Simulation summary

Crystal  Space group  System  Method  E_surf [J m-2]
Fe4Ni5  I4/mmm  (211)-oriented surface  r²SCAN  2.48
Ca3LaGe2  Pmc2_1  (001)-oriented surface  PBEsol  0.78